Computed values

AlZn3 (C2/m, No. 12) ((010) plane strained biaxially by -2%) was studied in SevenNet-0 (machine-learned potential) (remark: without LO-TO splitting), where its highest phonon wavenumber at q = 0 (without LO–TO splitting) equals 217 1/cm.
ordered BaS0.2Se0.8 (Immm, No. 71) (+2.4% [010] uniaxial strain, lateral dimensions fixed) was studied in PBEsol, where its εs equals 16.
Zr4BN3 (Pm-3m, No. 221) was studied in LAK, where its DOS near EF (about ±0.2 eV) equals 0.297 states/eV per atom.
PdAu2Zn2 (R-3m) (-0.5% biaxial strain in the (0001) plane) was studied in PBEsol (remark: without LO-TO splitting), where its highest phonon wavenumber at q = 0 (without LO–TO splitting) equals 191 1/cm.
Within HSE06, Ba2LaTaO6 (R-3) (-2.4% biaxial strain in the (10-10) plane) is found to have a computed direct gap Eg,dir of 5.298 eV, a strain energy of 10.01 meV per atom and an average in-plane stress (σxx + σyy)/2 (tensile > 0) of -4.610 GPa.
MoPt2Au (P4/mmm) (on the lattice of MoPt2Cu) was studied in TPSS, where its DOS near EF (about ±0.2 eV) equals 0.519 states/eV per atom and its Fermi velocity averaged over the Fermi surface equals 5.377 10⁵ m/s.
Within SG4, KCsS (P4_2/mmc, No. 131) is found to have a directionally averaged hole effective mass (harmonic mean) of 1.856 m_0, a G_Hill of 5.35 GPa, an aggregate Young's modulus Y (VRH) of 14.47 GPa, a second-order elastic constant C11 of 25.47 GPa and a second-order elastic constant C12 of 14.30 GPa.
Within PBEsol, GeInF5 (C2/c, No. 15) (remark: doubtful: it relaxed to a cell whose proportions differ from the given one's by over 8%) is found to have a transverse sound velocity vt of the polycrystalline aggregate of 1.803 km/s and a θD from elastic constants of 235.9 K.
Within SevenNet-0 (machine-learned potential), ScSO (Cm, No. 8) is found to have a V/N of 15 Å³/atom.
Within PBEsol, YCd2AsO6 (R3, No. 146) is found to have an enthalpy of formation of -1.8 eV atom⁻¹.
Within r2SCAN, ordered SrMgPdSn0.5Ge1.5 (C2, No. 5) is found to have a V/N of 22 Å³/atom.
Within rigid-ion Morse (force field), Mg4ZnO5 (I4/mmm) is found to have a bulk elastic modulus of 172 GPa.
BaOsAsO6 (P312) was studied in BLYP (remark: not the ground state; doubtful), where its V/N equals 16 Å³/atom.
aluminium phosphide (AlP) (P4_2/mnm, No. 136) was studied in GFN1-xTB (tight binding), where its V/N equals 23 Å³/atom.
Within r2SCAN, ordered Ba0.5Sr0.5Al2S2Se2 (C222, No. 21) (at a pressure of 4 GPa) is found to have an εs of 8.
Al2CuSc (C2/m, No. 12) was studied in r2SCAN+SOC, where its DOS near EF (about ±0.4 eV) equals 0.481 states/eV per atom.